Q: What does DFT-PBEsol give for Ni₄IrPdGe₂ [P-4m2]?
A: The density is 11.58 g/cm³, the mean distance to the nearest neighbour is 2.546 Å, the lattice constant a is 3.735 Å, the lattice constant c is 6.974 Å and the mean distance from the Ni site to its 12 nearest neighbours is 2.584 Å.

Q: What does DFT-HSE06 give for pyrite-type SiN₂ (+1.2% biaxial strain in the (001) plane)?
A: The density is 4.233 g/cm³, the mean distance to the nearest neighbour is 1.600 Å, the shortest distance from N to its first shell of neighbours is 1.460 Å, the longest distance from N to its first shell of neighbours is 1.460 Å and the strain normal to the (001) plane is -0.427 %.

Task: estimate the DFT-PBEsol result for TaMoMn [Imma].
Answer: density 12.43 g/cm³, mean distance to the nearest neighbour 2.632 Å, lattice constant a 5.032 Å, lattice constant b 5.036 Å, lattice constant c 6.999 Å and mean distance from the Mo site to its 6 nearest neighbours 2.502 Å

Q: What does DFT-PBEsol give for CuGaTi₂S₆ [R3]?
A: The density is 4.069 g/cm³, the mean distance to the nearest neighbour is 2.359 Å, the lattice constant a is 6.012 Å, the lattice constant c is 16.48 Å and the mean distance from the S site to its first shell of neighbours is 2.410 Å.

Q: What does DFT-r2SCAN give for Co₄CuSe₈ [F-43m] (-1.2% uniaxial strain along [001])?
A: The density is 6.442 g/cm³, the mean distance to the nearest neighbour is 2.339 Å, the shortest distance from Cu to its first shell of neighbours is 2.332 Å, the longest distance from Cu to its first shell of neighbours is 2.332 Å and the mean transverse strain is 0.422 %.

Task: estimate the DFT-HSE06 result for Rb₂BaIrO₄ [P-4m2].
Answer: density 6.150 g/cm³, mean distance to the nearest neighbour 2.263 Å, lattice constant a 6.493 Å, lattice constant c 7.231 Å and mean distance from the Rb site to its first shell of neighbours 2.861 Å